DFT results

formula	case	theory	remark	¹¹⁵In quadrupolar coupling constant C_Q [MHz]	asymmetry parameter of the nuclear quadrupole interaction
InGaZnO4 in the amorphous state	In atom (bonded to 5 O at 2.07 to 2.18 Å), non-defective cell, melt-quench realization 2	r2SCAN meta-GGA	such values missed their lab check, which had only other elements; a learned potential made the glass	-160	0.84